MACE-MPA-0 (machine-learned potential) gives a neutral O vacancy in Ti9In3O2 [P-3m1] (28-atom cell, from the pure elements) a defect formation energy of 5.6 eV.
r2SCAN+rVV10 gives a neutral Te vacancy (site 1 of 3) in TaW3Se5Te3 [P3m1] (48-atom cell) (remark: doubtful: the cells may differ in a second way, such as a distortion that only some of them made, so their differences needn't come from the stated change) a N(E) within ~0.4 eV of E_F of 0.275 states/eV per atom.
r2SCAN gives a Ga atom occupying an In lattice site in L12 Ag3In (substituted fraction x = 1/8) (remark: doubtful) a N(E) within ~0.4 eV of E_F of 0.316 states/eV per atom.
PBEsol gives PtPdNi2Si4 [#6] a N(E) within ~0.4 eV of E_F of 0.306 states/eV per atom.